barium praseodymium scandium oxide (BaPr2Sc2O7) [P4_2/mnm]
functional: r2SCAN+rVV10
mean electron mass: 0.83 m_e

LiInSeS [Pmc2_1]
functional: r2SCAN
bulk modulus: 36 GPa

KGd(CO3)2 [C2/c]
functional: PBEsol ΔSCF
Stokes shift of Ce³⁺: 0.28 eV

CaHf31C16N16 (110) [Cm]
functional: r2SCAN
adsorption energy of whole CH4 in r2SCAN: -0.15 eV

GaCr(BO3)2 [R-3]
functional: r2SCAN
energy of formation: -2.4 eV/atom

2H-NbSe2
functional: r2SCAN+rVV10
energy of formation: -1.0 eV/atom

Ni-Pd-Pt compound NiPd2Pt2 [I4/mmm], (103)-oriented surface
functional: r2SCAN
work function: 5.0 eV

lithium barium strontium oxide (LiBa23Sr6O30) [P1]
functional: PBE0
energy of formation: -2.5 eV/atom

CsBe4As3 [R-3m]
functional: r2SCAN+rVV10
density: 4.43 g/cm³
cohesive energy: 3.48 eV/atom

PaVO5 [Pbcm]
functional: PBEsol
calculated least direct gap: 1.56 eV

thallium terbium sulfide (TlTbS2) [R-3m], (0001)-oriented surface
functional: r2SCAN+rVV10
remark: 4f levels left out
ionization energy: 4.5 eV

K8Tl3Ta2O6F9 [I4mm]
functional: a fit to the RPA's screening (on r2SCAN's bands)
inverse range of the screening: 1.29 Å⁻¹